Calculated properties

Mg3H4O5 (No. 164), neutral O vacancy defect (site 2 of 3), 48-atom cell, from the pure elements by r2SCAN+D3(BJ) (remark: doubtful: it includes the strain energy of another functional's geometry) -> formation energy 4.3 eV
ordered Ga0.5Al0.5N (No. 26), neutral interstitial H, 32-atom cell by GGA-PBEsol -> largest shift of a host atom 0.043 Å